First-principles data

According to r2SCAN, ordered V$_{3}$Sn$_{0.5}$Ge$_{0.5}$ (space group Amm2, No. 38) has an EFG tensor eigenvalue V$_{zz}$ for Sn of 0.90 ×10²¹ V/m², an EFG asymmetry parameter η at the Sn site of 0.30, an EFG tensor eigenvalue V$_{zz}$ for Ge of -1.95 ×10²¹ V/m², an EFG asymmetry parameter η at the Ge site of 0.34, a magnitude of C$_{Q}$(Ge) of 9.26 MHz and a highest Ge NQR frequency of 1.53 MHz.
At the r2SCAN level, V$_{6}$MoRu (space group Amm2, No. 38) shows an EFG tensor eigenvalue V$_{zz}$ for Mo of -4.09 ×10²¹ V/m², an EFG asymmetry parameter η at the Mo site of 0.92, a magnitude of C$_{Q}$(Mo) of 2.18 MHz, a highest Mo NQR frequency of 0.583 MHz, an EFG tensor eigenvalue V$_{zz}$ for Ru of 1.77 ×10²¹ V/m² and an EFG asymmetry parameter η at the Ru site of 0.80.